* InBi2O4F (C2/m), +0.8% isotropic strain within the (001) plane: MACE-MPA-0 (machine-learned potential) energy relative to the unstrained cell 0.931 meV/atom, mean in-plane stress, positive in tension 1.259 GPa
* alpha-Ga4GeO8 (C2/m), +3% uniaxial strain along [010], other dimensions held: GFN1-xTB (tight binding) energy relative to the unstrained cell 7.388 meV/atom, uniaxial stress, positive in tension 6.621 GPa
* AuNaC2 (P4/mmm), -1% isotropic strain within the (001) plane: r2SCAN energy relative to the unstrained cell 0.686 meV/atom, mean in-plane stress, positive in tension -0.621 GPa
* Ga2Hf3 (P4/mbm), +2% isotropic strain within the (001) plane: mBEEF (remark: doubtful) energy relative to the unstrained cell 4.404 meV/atom
* NiCo3Pt (R3m), -0.75% axial strain in the [010] direction: PET-OMat-S (machine-learned potential) energy relative to the unstrained cell 0.613 meV/atom, uniaxial stress, positive in tension -2.243 GPa
* Ag9InSn2 (P-6m2), +1.5% biaxial strain in the (0001) plane: PBEsol (remark: doubtful) energy relative to the unstrained cell 3.812 meV/atom
* stannite-type CdCu2GeTe4, -1.2% isotropic strain within the (001) plane: SOGGA energy relative to the unstrained cell 1.608 meV/atom, mean in-plane stress, positive in tension -0.750 GPa
* Sn3CoBa (I4mm), +2.4% shear deformation between [110] and [001]: SevenNet-l3i5 (machine-learned potential) energy relative to the unstrained cell 0.635 meV/atom, shear stress 0.326 GPa
* TiRbBr3 (P63/mmc), -0.8% isotropic strain within the (11-20) plane: PET-OMat-S (machine-learned potential) energy relative to the unstrained cell 0.420 meV/atom, mean in-plane stress, positive in tension -0.253 GPa
* Pd5Co (P-6m2), +1.6% isotropic strain within the (0001) plane: EAM (force field) energy relative to the unstrained cell 7.013 meV/atom, mean in-plane stress, positive in tension 4.662 GPa
* ZrHf3CN2 (R3m), +4.5% axial strain in the [11-20] direction: PET-OMAD-S (machine-learned potential) energy relative to the unstrained cell 23.59 meV/atom, uniaxial stress, positive in tension 12.30 GPa
* Pd5MnAs (P4/mmm), -1% isotropic strain within the (001) plane: PET-OMat-S (machine-learned potential) (remark: not the ground state) energy relative to the unstrained cell 1.716 meV/atom, mean in-plane stress, positive in tension -1.860 GPa
* Ru7Ti2 (Fmmm), under uniaxial strain of +1.5% in the [001] direction, other dimensions fixed: CHGNet 0.3.0 (machine-learned potential) energy relative to the unstrained cell 3.024 meV/atom, uniaxial stress, positive in tension 4.343 GPa
* MoW3Nb (Fmm2), under uniaxial strain of +3% in the [010] direction, other dimensions fixed: MACE-MPA-0 (machine-learned potential) energy relative to the unstrained cell 20.92 meV/atom, uniaxial stress, positive in tension 13.01 GPa
* SnKCs2OF5 (I4mm), -2.4% axial strain in the [110] direction: CHGNet 0.3.0+D3(BJ) (machine-learned potential) energy relative to the unstrained cell 2.332 meV/atom, uniaxial stress, positive in tension -1.610 GPa
* SnHgAg2Se4 (Pmn21), +1% axial strain in the [010] direction: SOGGA energy relative to the unstrained cell 0.296 meV/atom, uniaxial stress, positive in tension 0.362 GPa
* Ga3PAsSb (P3m1), +2% uniaxial strain along [0001], other dimensions held: PET-MAD-S 1.6 (machine-learned potential) energy relative to the unstrained cell 3.681 meV/atom, uniaxial stress, positive in tension 2.474 GPa
* Ge2Bi2Te5 (Cm), +1.6% biaxial strain in the (100) plane: r2SCAN energy relative to the unstrained cell 3.992 meV/atom, mean in-plane stress, positive in tension 1.209 GPa
* GaAl4N4As (I-4m2), under uniaxial strain of +3% in the [001] direction, other dimensions fixed: PET-MAD-S 1.6 (machine-learned potential) energy relative to the unstrained cell 8.263 meV/atom, uniaxial stress, positive in tension 6.875 GPa
* In4BAs3Sb2 (R3m), +0.5% isotropic strain within the (11-20) plane: r2SCAN energy relative to the unstrained cell 0.368 meV/atom, mean in-plane stress, positive in tension 0.525 GPa
* AuNiBa6 (P-31c), +1.5% shear deformation between [1-100] and [0001]: PET-OMAD-S (machine-learned potential) energy relative to the unstrained cell 0.247 meV/atom, shear stress 0.122 GPa
* SiGeO4 (I-4), +5.4% shear strain between [100] and [001]: rigid-ion Morse (force field) (remark: doubtful) energy relative to the unstrained cell 10.72 meV/atom, shear stress 3.273 GPa
* GaBPAs (R3m), +2.4% biaxial strain in the (0001) plane, other dimensions held: PET-MAD-S 1.6 (machine-learned potential) energy relative to the unstrained cell 14.63 meV/atom, mean in-plane stress, positive in tension 5.438 GPa
* AlCuAgPt (Pmmm), +1.6% isotropic strain within the (001) plane: EAM (force field) (remark: doubtful: it relaxed to a cell whose proportions differ from the given one's by over 8%) energy relative to the unstrained cell 3.183 meV/atom, mean in-plane stress, positive in tension 2.083 GPa